Calculated properties

## formation of CH$_2$CCH* and H* from CH$_2$CCH$_2$* on the Mo/N-terminated β-Mo$_2$N(001) slab
optB88-vdW//rev-vdW-DF2 results
remark: the same calculation in rev-vdW-DF2 missed its lab check
activation barrier from the adsorbed reactant: 0.54 eV
energy of the transition state relative to the gas-phase reactant: -2.35 eV

## reaction Zn(Me-amd)(C2H5)* → Zn(Me-amd)* + C2H5* on Ir(111), Me-amd: N,N'-dimethylacetamidinate
r²SCAN+rVV10//rev-vdW-DF2 results
remark: the same calculation in rev-vdW-DF2 missed its lab check; an earlier saddle may be higher
activation barrier from the adsorbed reactant: 0.21 eV
energy of the transition state relative to the gas-phase reactant: -3.41 eV

## δ-Ni$_2$Si(100) (axes b < a < c), Ni-terminated: cyclo[CH(SiH$_2$)CHCHCHCH]* → cyclo[CH(SiH)CHCHCHCH]* + H*
r²SCAN+rVV10//rev-vdW-DF2 results
remark: the same calculation in rev-vdW-DF2 missed its lab check
activation barrier from the adsorbed reactant: 0.22 eV

## the reaction cyclo[CCCCHCH(O)CH]* → cyclo[CCCCCH(O)CH]* + H* on Mo(110)
RPBE//rev-vdW-DF2 results
activation barrier from the adsorbed reactant: 0.84 eV

## the reaction CH3NH2* → CH3NH* + H* on N-terminated ε-TaN(10-11)
rev-vdW-DF2 results
remark: this method missed its lab check
activation barrier from the adsorbed reactant: 0.83 eV
energy of the transition state relative to the gas-phase reactant: -1.06 eV

## *CCN → *C2 + *N on C54-TiSi$_2$(111) (Si-terminated)
rev-vdW-DF2 results
remark: this method missed its lab check; the surface itself rearranges; a much lower path may exist
activation barrier from the adsorbed reactant: 1.30 eV

## CH$_3$CCHCCH$_2$(ads) → CH$_3$CCHCCH(ads) + H(ads) on IrAl(110) with mixed Al/Ir termination
optB88-vdW//rev-vdW-DF2 results
remark: the same calculation in rev-vdW-DF2 missed its lab check
activation barrier from the adsorbed reactant: 0.51 eV

## reaction tmeda* → CH3N(CH3)CH2CHN(CH3)CH3* + H* on Ni/Si-terminated NiSi(010) (axes b < a < c), tmeda: tetramethylethylenediamine
RPBE//rev-vdW-DF2 results
remark: the reactant is unbound in this method, so this means little
activation barrier from the adsorbed reactant: 0.90 eV

## the reaction CCC* → C2* + C* on Rh(211)
optB88-vdW//rev-vdW-DF2 results
remark: the same calculation in rev-vdW-DF2 missed its lab check
activation barrier from the adsorbed reactant: 1.06 eV

## scission of CH$_2$CH* into C$_2$H$_2$* and H* on Si-terminated MnP-type RhSi(011) (cell axes ordered b < a < c)
RPBE//rev-vdW-DF2 results
activation barrier from the adsorbed reactant: 1.46 eV

## the reaction SiBrCl2* → SiCl2* + Br* on Si-terminated hexagonal MoSi2(10-11)
RPBE//rev-vdW-DF2 results
remark: the surface itself rearranges
activation barrier from the adsorbed reactant: 0.34 eV

## CH$_2$CNHCH* → CH$_2$CNHC* + H* on Ru(0001)
optB88-vdW//rev-vdW-DF2 results
remark: the same calculation in rev-vdW-DF2 missed its lab check
activation barrier from the adsorbed reactant: 0.55 eV

## BHCl* → BCl* + H* on W(110)
r²SCAN+rVV10//rev-vdW-DF2 results
remark: the same calculation in rev-vdW-DF2 missed its lab check
activation barrier from the adsorbed reactant: 0.21 eV

## the reaction CoH(PF3)* → CoH* + PF3* on Si-terminated CoSi2(111)
r²SCAN+rVV10//rev-vdW-DF2 results
remark: the same calculation in rev-vdW-DF2 missed its lab check; the barrier may be too low, as DFT didn't follow the whole path
activation barrier from the adsorbed reactant: 1.79 eV

## the reaction BO* → B* + O* on Si-terminated TaSi2(10-12)
optB88-vdW//rev-vdW-DF2 results
remark: the same calculation in rev-vdW-DF2 missed its lab check
activation barrier from the adsorbed reactant: 0.68 eV

## cyclo[C(CH$_3$)(SiH$_3$)CHCHCHCH]* → MeCp* + SiH$_3$* on Si-terminated PtSi(011) (b < a < c)
optB88-vdW//rev-vdW-DF2 results
remark: the same calculation in rev-vdW-DF2 missed its lab check
activation barrier from the adsorbed reactant: 1.28 eV
energy of the transition state relative to the gas-phase reactant: -0.52 eV

## CH$_3$CCH$_2$* → CH$_2$CCH$_2$* + H* on Cu(111)
rev-vdW-DF2 results
remark: this method missed its lab check
activation barrier from the adsorbed reactant: 0.99 eV

## the reaction cyclo[CH2CHCHCHCH2CHCHCH]* → cyclo[CH2CHCHCHCHCHCHCH]* + H* on Al-terminated θ-CuAl2(001)
optB88-vdW//rev-vdW-DF2 results
remark: the same calculation in rev-vdW-DF2 missed its lab check
activation barrier from the adsorbed reactant: 1.13 eV

## reaction NbH3Cp2* → NbH2Cp2* + H* on Si-terminated NbSi2(10-12)
optB88-vdW//rev-vdW-DF2 results
remark: the same calculation in rev-vdW-DF2 missed its lab check; the surface itself rearranges
activation barrier from the adsorbed reactant: 0.42 eV
energy of the transition state relative to the gas-phase reactant: -1.13 eV

## the reaction RuCl(CO)* → RuCl* + CO* on Al-terminated RuAl(100)
r²SCAN+rVV10//rev-vdW-DF2 results
remark: the same calculation in rev-vdW-DF2 missed its lab check
activation barrier from the adsorbed reactant: 1.68 eV

## transfer of one hydrogen atom from C$_2$H$_4$* to the surface, leaving CH$_2$CH*, on N-modified Al$_3$Sc(111) (Al/Sc-terminated, 13.8 preadsorbed N/nm²), slab area 1.16 × 10⁻¹⁴ cm² per cell
RPBE//rev-vdW-DF2 results
remark: the surface itself rearranges; the layer rearranges into a lower form than its reference; the layer has a lower arrangement that the search missed; the barrier may be too high, as the path starts above the reactants' lowest state; counts from the reactant's rearranged layer; the top may be too high, as its layer is in a higher form than the reactant's; the layer is metastable
activation barrier from the adsorbed reactant: 2.26 eV

## SiHOH* → OH* + SiH* step on ruthenium/silicon-terminated CsCl-type RuSi(110)
r²SCAN+rVV10//rev-vdW-DF2 results
remark: the same calculation in rev-vdW-DF2 missed its lab check
activation barrier from the adsorbed reactant: 1.37 eV

## CH$_3$NCH$_2$* → CH$_3$N* + CH$_2$* on Al-terminated Al$_3$Ta(110)
optB88-vdW//rev-vdW-DF2 results
remark: the same calculation in rev-vdW-DF2 missed its lab check
activation barrier from the adsorbed reactant: 0.96 eV
energy of the transition state relative to the gas-phase reactant: -0.64 eV

## the reaction C2H2* → 2 CH* on Hf/N-terminated HfN(100)
r²SCAN+rVV10//rev-vdW-DF2 results
remark: the same calculation in rev-vdW-DF2 missed its lab check; the program warned about an electronic state
activation barrier from the adsorbed reactant: 2.61 eV
energy of the transition state relative to the gas-phase reactant: 0.36 eV

## reaction Mo(Cp)* → Mo* + (Cp)* on Si-terminated Mo3Si(110)
r²SCAN+rVV10//rev-vdW-DF2 results
remark: the same calculation in rev-vdW-DF2 missed its lab check
activation barrier from the adsorbed reactant: 2.78 eV

## HCN(ads) → CN(ads) + H(ads) on RhAl(110) with mixed Al/Rh termination
rev-vdW-DF2 results
remark: this method missed its lab check
activation barrier from the adsorbed reactant: 0.84 eV
energy of the transition state relative to the gas-phase reactant: -0.49 eV

## CH$_3$CH$_2$CHC(ads) → CH$_3$CHCHC(ads) + H(ads) on TiN(100) with mixed N/Ti termination
rev-vdW-DF2 results
remark: this method missed its lab check
activation barrier from the adsorbed reactant: 1.19 eV